Simulation summary

According to r2SCAN+rVV10, the reaction F* + Hf(NEtMe)4 → NEtMe* + HfF(NEtMe)3 (Hf(NEtMe)4 = tetrakis(ethylmethylamido)hafnium) on amorphous Si₃N₄ with F and NH surface densities of 4.3 and 4.3 nm⁻², respectively (slab cell with a surface area of 1.16 nm²) (remark: not checked against measurements; its edge-sharing tetrahedra may be unusually reactive; one patch of a glass that a learned potential made; the slab has a lower form) has a reaction energy (from the separated reactants to the adsorbed products) of -1.37 eV, a reaction energy (from the separated reactants to the separated products) of -0.44 eV and a desorption energy of the gaseous product of 0.93 eV. At the transition-state theory on rev-vdW-DF2//r2SCAN+rVV10 level, HfCl4 adsorbed on a full inhibitor layer of butanethiol (bound by BuSH → C4H9S* + H*; 3.6 per nm²) on bare CoSi2(111), ending in a Si-Co-Si trilayer (1.10 nm² cell, gas at 10 Pa) (remark: not checked against measurements; with estimated vibrations) shows a log10 of the equilibrium fractional coverage by the intact molecule, ignoring reactions (250 °C) of -9.9. At the transition-state theory on r2SCAN+rVV10 level, the reaction Ru(EtCp)* + H2 → RuH(EtCp)* + H* (with that H on an atom that held the fragment) on a-Ta₂O₅/O-Ru(EtCp)* with 4.7 OH nm⁻², formed via O-H* + Ru(EtCp)(NC4H4) → O-Ru(EtCp)* + pyrrole (1.27 nm² periodic slab, gas held at 10 Pa) (remark: not checked against measurements; one patch of a glass that a learned potential made; the slab has a lower form; with estimated vibrations) shows a log10 of the prefactor of the reaction from the adsorbed state in s⁻¹ (250 °C) of 12.8 and a log10 of the rate constant of the reaction from the adsorbed state in s⁻¹ (250 °C) of -0.1. At the rev-vdW-DF2//r2SCAN+rVV10 level, bis(ethylbenzene)molybdenum adsorbed on clean Cu(111) (slab cell with a surface area of 1.48 nm²) (remark: this method missed its lab check on desorption; a structure isn't fully relaxed; crowded by its periodic images; the adsorbed molecule is an ion) shows a molecular adsorption energy (negative if bound) of -1.34 eV. At the rev-vdW-DF2//r2SCAN+rVV10 level, the reaction Ru(tmm)(CO)3 → Ru(tmm)(CO)2* + CO* (Ru(tmm)(CO)3 = tricarbonyl(trimethylenemethane)ruthenium) at a full inhibitor layer of 1,2-ethanedithiol (bound by ethanedithiol → C2H5S2* + ½ H2; 3.4 per nm²) on clean TiN(100) surface (slab cell with a surface area of 1.78 nm²) (remark: not checked against measurements; an unconfirmed saddle; its electronic state is in doubt; the reference layer relaxed to a lower form) shows a transition-state energy (relative to the separated reactants) of 1.35 eV, an activation barrier (from the adsorbed state) of 1.72 eV and a shift of the transition-state energy by the inhibitor (inhibited less uninhibited surface, each at its best site) of 1.65 eV. At the optB88-vdW//r2SCAN+rVV10 level, the reaction [C6H6N]* + HfCl4 → Cl* + [C6H6N]HfCl3 at a full inhibitor layer of aniline (bound by aniline + OH* → C6H6N* + H2O; 4.9 per nm²), less one molecule per cell, on wurtzite ZnO(0001) surface hydroxylated with 5.6 OH/nm² at bridging sites (slab cell with a surface area of 1.44 nm²) (remark: not checked against measurements; in the adsorbed product the ligand only bridges to the surface; the polar slab has an unscreened field) shows a reaction energy (from the separated reactants to the adsorbed products) of -0.05 eV. According to rev-vdW-DF2//r2SCAN+rVV10, the reaction Ge-H* + MoOCl4 → Ge-(MoOCl4·H)* on Ge(100)-(2×1) with H-Ge-Ge-H surface dimers (one H per dimer atom) (slab cell with a surface area of 1.28 nm²) (remark: r2SCAN+rVV10 missed its lab check on barriers; a higher saddle may lie on the way; an electron probably moves on adsorption) has an activation barrier (from the adsorbed state) of 0.97 eV. According to rev-vdW-DF2//r2SCAN+rVV10, H2 adsorbed on amorphous Al2O3 with 7.2 OH per nm², carrying the product of O-H* + RuCpEt(CO)2 → O-RuEt(CO)2* + CpH (slab cell with a surface area of 1.11 nm²) (remark: not checked against measurements; one patch of a glass that a learned potential made; the precursor's own reaction is doubtful; the slab has a lower form) has a molecular adsorption energy (negative if bound) of -0.06 eV.